AlIn2O6Sc (#146), neutral missing indium atom (v_In) (site 2 of 2), 40-atom host supercell by GGA-PBEsol -> average displacement of first-nearest-neighbor atoms away from the defect site 0.175 angstrom, maximum host-atom displacement 0.213 angstrom
SiGe (P1), neutral Ge vacancy (site 6 of 6), 24-atom cell by GGA-PBEsol -> average displacement of first-nearest-neighbor atoms away from the defect site -0.173 angstrom, maximum host-atom displacement 0.384 angstrom
Ge4SSe2Te (#6), neutral missing germanium atom (v_Ge) (next to 2 Se and 1 Te), 32-atom host supercell by rVV10 -> average displacement of first-nearest-neighbor atoms away from the defect site -0.077 angstrom, maximum host-atom displacement 0.499 angstrom
CMo2N3Nb2 (#156), neutral missing molybdenum atom (v_Mo) (next to 6 N), 32-atom host supercell by GGA-PBEsol -> average displacement of first-nearest-neighbor atoms away from the defect site 0.079 angstrom, maximum host-atom displacement 0.185 angstrom
Si5Sn2 (#160), neutral silicon-on-tin antisite defect (Si_Sn) (site 2 of 4), 42-atom host supercell by r²SCAN -> average displacement of first-nearest-neighbor atoms away from the defect site -0.179 angstrom, maximum host-atom displacement 0.217 angstrom
Ge3Sn (#160), neutral tin-on-germanium antisite defect (Sn_Ge) (next to 3 Ge and 1 Sn), 28-atom host supercell by GGA-PBEsol -> average displacement of first-nearest-neighbor atoms away from the defect site 0.127 angstrom, maximum host-atom displacement 0.130 angstrom
zinc-blende CdTe (#216), neutral missing cadmium atom (v_Cd), 32-atom host supercell by GGA-PBE -> average displacement of first-nearest-neighbor atoms away from the defect site -0.227 angstrom, maximum host-atom displacement 0.227 angstrom
NbWSe2Te2 (P3m1), neutral W-on-Te antisite (next to 3 W), 24-atom cell by rev-vdW-DF2 -> average displacement of first-nearest-neighbor atoms away from the defect site -0.210 angstrom, maximum host-atom displacement 0.216 angstrom
Al5As3P2 (#160), neutral missing phosphorus atom (v_P) (site 2 of 2), 40-atom host supercell by GGA-PBEsol -> average displacement of first-nearest-neighbor atoms away from the defect site -0.184 angstrom, maximum host-atom displacement 0.538 angstrom
NiSi2Ti (#123), neutral silicon-on-nickel antisite defect (Si_Ni), 32-atom host supercell by LDA -> average displacement of first-nearest-neighbor atoms away from the defect site 0.053 angstrom, maximum host-atom displacement 0.196 angstrom
vaesite (NiS2), neutral missing sulfur atom (v_S), 24-atom host supercell by GGA-PBEsol -> average displacement of first-nearest-neighbor atoms away from the defect site 0.070 angstrom, maximum host-atom displacement 0.121 angstrom
IrO4Ru (#65), neutral ruthenium-on-iridium antisite defect (Ru_Ir), biaxial ε∥ = -1.5% on (100) ≡ {110}_tet, 24 atoms/cell by GGA-PBEsol -> average displacement of first-nearest-neighbor atoms away from the defect site -0.015 angstrom, maximum host-atom displacement 0.021 angstrom